DFT results

RPBE on rescaled PBEsol geometries gives a (401) slab of ruthenium aluminide (RuAl) [Pm-3m] (unreconstructed, vicinal to Al-ended (100), lowest-energy edge termination in PBEsol at midway chemical potentials, whose least coordinated atom is Al with 6 neighbours, with 0.5 more Al atoms per period than the crystal and its terraces would have) (remark: not checked against measurements) a surface energy per unit area (chemical potentials midway between the pure elements' limits) of 1.49 J/m2.

r²SCAN+rVV10 predicts that an antipolar Pbca ZrO2 (001) slab in vacuum (6 cation layers) (indexed on a 10.1 × 5.3 × 5.1 Å cell, with 2 H2O taken up on each face per 53 Å² cell) (remark: this method missed its lab check) has a surface energy per unit area (mean of both faces, relative to the crystal and free H2O at 0 K) of 0.61 J/m2 and a reaction energy per H2O taken up by the bare film (negative if exothermic) of -2.336 eV.

r²SCAN+rVV10 gives a free-standing (110) film of 8 cation layers cut from monoclinic (P21/c) HfO2 (with 3 HCl taken up on each face per 38 Å² cell) (remark: not checked against measurements) a surface energy per unit area (mean of both faces, relative to the crystal and free HCl at 0 K) of -0.16 J/m2, a ΔE vs. bulk m-phase (P21/c) and free HCl at 0 K of -47.5 meV per cation and a reaction energy per HCl taken up by the bare film (negative if exothermic) of -1.624 eV.

r²SCAN+rVV10//rev-vdW-DF2 predicts that a (10-10) slab of WAl5 [P6_322] (outer planes as cut: Al4/Al3W/Al3W/Al4 at depths of 0.0/1.4/2.8/4.2 Å) (remark: not checked against measurements) has a surface energy per unit area (at mid-range chemical potentials) of 1.68 J/m2.